Computed values

crystal & space group & theory & remark & E$_{form}$ [eV per atom] \\
\hline
L10 PtMn & - & revPBE & doubtful: it includes the strain energy of another functional's geometry & -0.48 \\
In3ClBr2 & P-6m2 & GGA-PBEsol & - & -0.69 \\
CdSnO$_{2}$ & I4mm & DFT-LDA & - & -1.28 \\
Cs$_{2}$ZrPCl & P$\bar{6}$m2 & revTPSS & doubtful: it includes the strain energy of another functional's geometry & -0.77 \\